DFT results

We ran PBEsol with a finer k-mesh on r²SCAN+rVV10 geometries on a shorted capacitor of polar (Pca21) Hf0.5Zr0.5O2 (111) between Ru(0001) electrodes (6 cation planes thick, ordered alloy, hcp Ru strained to fit the film, abrupt single-domain model, polarization counted from cubic fluorite, with 1/2 H added for each outermost cation at its top interface, polarized away from the top interface) (remark: not checked against measurements; includes any change in the interface's reconstruction) and found that its energy change from the stoichiometric interface (relative to H2 at 0 K, uncorrected) is -0.31 eV per H added.